Q: What does LAK on r2SCAN geometries give for an O atom (of a hydroxyl; neighbours Ga at 1.84 Å (which has 5 O), Zn at 1.93 Å (4 O); H at 0.993 Å; 0.99 Å from the defect) at interstitial H (charge +1; as a hydroxyl; nearest metals Zn at 2.5 Å, Ga at 2.5 Å, Ga at 2.6 Å, Zn at 2.6 Å and Ga at 2.7 Å) in amorphous In-Ga-Zn oxide (In:Ga:Zn = 1:4:1) (remark: such values missed their lab check; a learned potential made the glass)?
A: The C_Q (e²qQ/h) of ¹⁷O is 6.15 MHz and the electric-field-gradient (EFG) asymmetry η is 0.88.